Calculated properties

Formula, System, Method, Remark, "E_removal (easiest site found, any ligands from the surface) [eV]"
"initially bare cubic TaN(100), after adsorbing 7.8 O per nm²", "removal of one surface atom as Ta(g), 0.77 nm² cell", rev-vdW-DF2//r2SCAN+rVV10, "not checked against measurements; a rebuilt layer, which a real surface needn't reach; an upper bound; r2SCAN+rVV10's magnetism here may be an artefact; the starting surface has a lower form", 10.12
Ge(100)-(2×1):Cl (one Cl per dimer atom) with 0.8 O per nm² adsorbed, "removal of one surface atom as GeO(g), surface unit cell of 1.28 nm²", RPBE//r2SCAN+rVV10, "not checked against measurements; a rebuilt layer, which a real surface needn't reach; an upper bound", 2.31
"rearranged, otherwise bare β-Si₃N₄(0001) slab with H adatoms at an areal density of 12.0 nm⁻²", "removal of one surface atom as NH3(g), surface unit cell of 1.50 nm²", rev-vdW-DF2//r2SCAN+rVV10, "not checked against measurements; a rebuilt layer, which a real surface needn't reach; an upper bound", 4.99
"initially bare Rh(111), after adsorbing 5.4 Br per nm²", "removal of one surface atom as Rh(g), 0.75 nm² cell", rev-vdW-DF2//r2SCAN+rVV10, not checked against measurements; an upper bound; r2SCAN+rVV10's magnetism here may be an artefact, 6.97
"initially bare Si(100), with buckled dimers (p(2×2)), after adsorbing 10.2 I per nm²", "removal of one surface atom as SiI2(g), 1.18 nm² cell", RPBE//r2SCAN+rVV10, "not checked against measurements; a rebuilt layer, which a real surface needn't reach; an upper bound", -0.22
"4H-SiC(0001̄) surface with every top C atom bearing one H, once 24.4 O/nm² have been adsorbed", "removal of one surface atom as SiO(g), surface unit cell of 0.98 nm²", rev-vdW-DF2//r2SCAN+rVV10, "not checked against measurements; a rebuilt layer, which a real surface needn't reach; an upper bound; on the hexagonally stacked one of this polytype's two terraces", 7.45
"hydroxylated monoclinic ZrO2(-111), with 4.5 bridging OH per nm², after adsorbing 0.8 HCl per nm²", "removal of one surface atom as H2O(g), 1.33 nm² cell", r2SCAN+rVV10, "not checked against measurements; a rebuilt layer, which a real surface needn't reach; an upper bound", 1.32
clean InP(110) surface after uptake of 5.4 Cl atoms/nm², "removal of one surface atom as InCl3(g), surface unit cell of 1.47 nm²", rev-vdW-DF2//r2SCAN+rVV10, "not checked against measurements; a rebuilt layer, which a real surface needn't reach; an upper bound", 3.68
"SrO-terminated tetragonal SrTiO₃ (001), bare before modification, with 0.8 O/nm² substituted by 2 Br each", "removal of one surface atom as SrBr2(g), surface unit cell of 1.21 nm²", RPBE//r2SCAN+rVV10, not checked against measurements; an upper bound, 4.32
"OH/H-terminated GaN(101̄0) (OH on every top Ga, H on every top N) with 4.1 HF nm⁻² adsorbed", "removal of one surface atom as GaF3(g), surface unit cell of 0.99 nm²", RPBE//r2SCAN+rVV10, "not checked against measurements; a rebuilt layer, which a real surface needn't reach; an upper bound", 4.21
"Ag(111) surface carrying 20.8 adsorbed oxygen atoms per nm², with no termination before adsorption", "removal of one surface atom as AgO(g), surface unit cell of 0.86 nm²", rev-vdW-DF2//r2SCAN+rVV10, "not checked against measurements; a rebuilt layer, which a real surface needn't reach; an upper bound; the slab may be too thin", 3.65